Simulation summary

Task: estimate the r2SCAN+rVV10 result for Sr₂SnTeSe₅ in Cmc2₁.
Answer: DOS at E_F with SOC 0.11 per eV per atom